Crystal & Symmetry & System & Method & NQCC of ¹¹⁵In [MHz] & Integrated spin magnetization in the atom's Voronoi volume [electrons] \\
\hline
bixbyite In2O3 & Ia-3 & Ga on In's site next to N on O's site, charge +2, spin 1/2, on the In site with 6 O at a mean 2.19 Å, about C1 symmetry, nucleus: In with 6 O at 2.10 to 2.26 Å, 3.15 Å from the atom with the most spin & PBEsol on HSE06 geometries & 186 & 0.007 \\